r2SCAN+rVV10 gives C8H9NOS (P-1, triclinic) a ∂Eg/∂p of -79.5 meV/GPa, a theoretical bandgap volume deformation potential αV of 0.90 eV, a theoretical volume deformation potential of the minimum direct band gap of 0.78 eV and a bulk modulus −V(∂P/∂V) of 11.4 GPa.

r2SCAN+rVV10 predicts that HgAg2SiSe3S (Cm, monoclinic) has a ∂Eg/∂p of 105 meV/GPa, a theoretical bandgap volume deformation potential αV of -4.76 eV, a theoretical volume deformation potential of the minimum direct band gap of -3.81 eV and a bulk modulus −V(∂P/∂V) of 45.2 GPa.

r2SCAN+U gives TaTiO4 (P21/c, monoclinic) a ∂Eg/∂p of -21.6 meV/GPa, a theoretical bandgap volume deformation potential αV of 4.88 eV, a theoretical volume deformation potential of the minimum direct band gap of 3.97 eV, a logarithmic volume derivative of the magnetic moment of 0.33 and a bulk modulus −V(∂P/∂V) of 226 GPa.

DFT-r2SCAN predicts that ScCaAsO (Pmma, orthorhombic) has a ∂Eg/∂p of -24.8 meV/GPa, a theoretical bandgap volume deformation potential αV of 1.71 eV, a theoretical volume deformation potential of the minimum direct band gap of 1.37 eV and a bulk modulus −V(∂P/∂V) of 69.2 GPa.

DFT-r2SCAN gives Rh3AgCa2O8 (R3m, rhombohedral) a ∂Eg/∂p of -7.6 meV/GPa, a theoretical bandgap volume deformation potential αV of 1.07 eV, a theoretical volume deformation potential of the minimum direct band gap of 0.67 eV, a logarithmic volume derivative of the magnetic moment of 3.12 and a bulk modulus −V(∂P/∂V) of 140 GPa.

DFT-r2SCAN gives Ga2Ca3O6 (I4/mmm, tetragonal) a ∂Eg/∂p of 39.7 meV/GPa, a theoretical bandgap volume deformation potential αV of -5.56 eV, a theoretical volume deformation potential of the minimum direct band gap of -5.83 eV and a bulk modulus −V(∂P/∂V) of 140 GPa.

DFT-r2SCAN gives SrMoO3(HAsO4)·H2O (C2/c, monoclinic) a ∂Eg/∂p of -24.5 meV/GPa, a theoretical bandgap volume deformation potential αV of 1.02 eV, a theoretical volume deformation potential of the minimum direct band gap of 0.87 eV and a bulk modulus −V(∂P/∂V) of 41.4 GPa.

DFT-r2SCAN predicts that jeppeite (Ti6K2O13) has a ∂Eg/∂p of 23.6 meV/GPa, a theoretical bandgap volume deformation potential αV of -2.85 eV, a theoretical volume deformation potential of the minimum direct band gap of -2.54 eV and a bulk modulus −V(∂P/∂V) of 121 GPa.

DFT-r2SCAN predicts that NiLa3SiS7 (P1, triclinic) has a ∂Eg/∂p of -12.5 meV/GPa, a theoretical bandgap volume deformation potential αV of 0.82 eV, a theoretical volume deformation potential of the minimum direct band gap of 0.66 eV, a logarithmic volume derivative of the magnetic moment of 0.40 and a bulk modulus −V(∂P/∂V) of 65.8 GPa.

DFT-r2SCAN gives TbMoO4F (P21/c) (remark: 4f levels left out) a ∂Eg/∂p of 5.0 meV/GPa, a theoretical bandgap volume deformation potential αV of -0.46 eV, a theoretical volume deformation potential of the minimum direct band gap of -0.46 eV and a bulk modulus −V(∂P/∂V) of 91.6 GPa.

r2SCAN+U predicts that pyrochlore V2Y2O7 has a ∂Eg/∂p of -1.3 meV/GPa, a theoretical bandgap volume deformation potential αV of 0.27 eV, a theoretical volume deformation potential of the minimum direct band gap of -0.20 eV, a logarithmic volume derivative of the magnetic moment of 0.49 and a bulk modulus −V(∂P/∂V) of 211 GPa.

r2SCAN+U predicts that W2CrLiO8 (C2/c, monoclinic) has a ∂Eg/∂p of -8.7 meV/GPa, a theoretical bandgap volume deformation potential αV of 1.12 eV, a theoretical volume deformation potential of the minimum direct band gap of 1.04 eV, a logarithmic volume derivative of the magnetic moment of 0.11 and a bulk modulus −V(∂P/∂V) of 129 GPa.

DFT-r2SCAN predicts that LaY3O6 (Ia-3) has a ∂Eg/∂p of 28.3 meV/GPa, a theoretical bandgap volume deformation potential αV of -4.04 eV, a theoretical volume deformation potential of the minimum direct band gap of -4.25 eV and a bulk modulus −V(∂P/∂V) of 143 GPa.

DFT-r2SCAN predicts that SrGa2O(BO3)2 (R32) has a ∂Eg/∂p of 38.8 meV/GPa, a theoretical bandgap volume deformation potential αV of -3.82 eV, a theoretical volume deformation potential of the minimum direct band gap of -3.95 eV and a bulk modulus −V(∂P/∂V) of 98.3 GPa.

r2SCAN+rVV10 gives K2GeSe3 (P-1, triclinic) a ∂Eg/∂p of -2.8 meV/GPa, a theoretical bandgap volume deformation potential αV of 0.05 eV, a theoretical volume deformation potential of the minimum direct band gap of -0.34 eV and a bulk modulus −V(∂P/∂V) of 17.7 GPa.

DFT-r2SCAN predicts that Mg2TeS4 (Fdd2) has a ∂Eg/∂p of 24.9 meV/GPa, a theoretical bandgap volume deformation potential αV of -1.08 eV and a bulk modulus −V(∂P/∂V) of 43.5 GPa.

r2SCAN+U gives Sr2CoSe3O9 (P-1, triclinic) a ∂Eg/∂p of -19.5 meV/GPa, a theoretical bandgap volume deformation potential αV of 0.91 eV, a theoretical volume deformation potential of the minimum direct band gap of 0.76 eV, a logarithmic volume derivative of the magnetic moment of 0.00 and a bulk modulus −V(∂P/∂V) of 46.5 GPa.

DFT-r2SCAN gives In2CaBa2O6 (I4/mmm, tetragonal) a ∂Eg/∂p of 18.6 meV/GPa, a theoretical bandgap volume deformation potential αV of -1.99 eV, a theoretical volume deformation potential of the minimum direct band gap of -2.78 eV and a bulk modulus −V(∂P/∂V) of 107 GPa.

r2SCAN+rVV10 gives P4O7S (P-1) a ∂Eg/∂p of -153 meV/GPa, a theoretical bandgap volume deformation potential αV of 1.78 eV, a theoretical volume deformation potential of the minimum direct band gap of 1.79 eV and a bulk modulus −V(∂P/∂V) of 11.6 GPa.

DFT-r2SCAN predicts that ZnGe2F6 (C2/c, monoclinic) has a ∂Eg/∂p of -99.4 meV/GPa, a theoretical bandgap volume deformation potential αV of 1.88 eV, a theoretical volume deformation potential of the minimum direct band gap of 0.80 eV and a bulk modulus −V(∂P/∂V) of 18.9 GPa.

r2SCAN+rVV10 gives KAs (P212121, orthorhombic) a ∂Eg/∂p of 57.1 meV/GPa, a theoretical bandgap volume deformation potential αV of -1.14 eV, a theoretical volume deformation potential of the minimum direct band gap of -1.14 eV and a bulk modulus −V(∂P/∂V) of 20.0 GPa.

r2SCAN+rVV10 predicts that NbP2Se6 (P1, triclinic) has a ∂Eg/∂p of -69.9 meV/GPa, a theoretical bandgap volume deformation potential αV of 1.24 eV, a theoretical volume deformation potential of the minimum direct band gap of 0.32 eV, a logarithmic volume derivative of the magnetic moment of 0.25 and a bulk modulus −V(∂P/∂V) of 17.7 GPa.

r2SCAN+rVV10 predicts that C9H10O4 (P1, triclinic) has a ∂Eg/∂p of -135 meV/GPa, a theoretical bandgap volume deformation potential αV of 2.04 eV, a theoretical volume deformation potential of the minimum direct band gap of 1.08 eV and a bulk modulus −V(∂P/∂V) of 15.1 GPa.

r2SCAN+rVV10 gives BaBS3 (P1) a ∂Eg/∂p of -345 meV/GPa, a theoretical bandgap volume deformation potential αV of 4.67 eV, a theoretical volume deformation potential of the minimum direct band gap of 3.47 eV and a bulk modulus −V(∂P/∂V) of 13.5 GPa.